DFT results

## Ge$_{2}$Te$_{3}$ (space group P$\bar{3}$1m)
r2SCANh results
E$_{form}$: -0.03 eV atom⁻¹

## thortveitite-type Zn$_{2}$V$_{2}$O$_{7}$
r2SCAN+U results
E$_{form}$: -2.13 eV atom⁻¹

## Zr$_{5}$Se$_{2}$S$_{4}$ (space group C2/m)
r2SCAN results
E$_{form}$: -1.67 eV atom⁻¹

## CaBe$_{2}$P$_{2}$ (space group P$\bar{3}$m1)
r2SCAN results
E$_{form}$: -0.86 eV atom⁻¹